{"compound": "amorphous HfO2 surface with an OH density of 6.7 nm⁻²", "system": "reaction O-[C6H15Si]* + Hf(NMe2)4 → O-Hf(NMe2)3* + [C6H15Si]NMe2 (Hf(NMe2)4 = tetrakis(dimethylamido)hafnium) at a full inhibitor layer of butyl(dimethylamino)dimethylsilane (bound by SiMe2(nBu)(NMe2) + H* → SiC6H15* + C2H7N; 2.5 per nm²), less one molecule per cell,, lateral cell area: 1.19 nm²", "method": "rev-vdW-DF2//r²SCAN+rVV10", "remark": "not checked against measurements; one patch of a glass that a learned potential made; other bonds change too", "reaction energy with the products still adsorbed, referenced to the separated reactants [eV]": 0.29, "reaction energy between isolated reactants and isolated products [eV]": -1.04}
{"compound": "amorphous SiO2 surface with an OH density of 4.1 nm⁻²", "system": "reaction O-H* + Cu(hfac)2 → O-Cu(hfac)* + Hhfac (Cu(hfac)2 = bis(hexafluoroacetylacetonato)copper) at a full inhibitor layer of (dimethylamino)trimethylsilane (bound by SiMe3(NMe2) + H* → SiC3H9* + C2H7N; 2.8 per nm²), less one molecule per cell,, lateral cell area: 1.45 nm²", "method": "rev-vdW-DF2//r²SCAN+rVV10", "remark": "not checked against measurements; one patch of a glass that a learned potential made; the slab has a lower form", "reaction energy with the products still adsorbed, referenced to the separated reactants [eV]": 0.31, "reaction energy between isolated reactants and isolated products [eV]": 0.78}
{"compound": "pristine TiN(100)", "system": "reaction [C6H5S]* + Mo(CO)6 → [C6H5S]Mo(CO)5* + CO at a full inhibitor layer of benzenethiol (bound by PhSH → C6H5S* + ½ H2; 2.8 per nm²), lateral cell area: 1.78 nm²", "method": "r²SCAN+rVV10", "remark": "not checked against measurements", "reaction energy with the products still adsorbed, referenced to the separated reactants [eV]": 0.01}
{"compound": "W(110) (clean surface)", "system": "reaction [C6H5N]H* + SiH2(NEt2)2 → [C6H5N]SiH2(NEt2)* + HNEt2 (SiH2(NEt2)2 = bis(diethylamino)silane) at a full inhibitor layer of aniline (bound by aniline → C6H6N* + ½ H2; 2.7 per nm²), lateral cell area: 1.48 nm²", "method": "optB88-vdW//r²SCAN+rVV10", "remark": "not checked against measurements", "reaction energy with the products still adsorbed, referenced to the separated reactants [eV]": -0.07}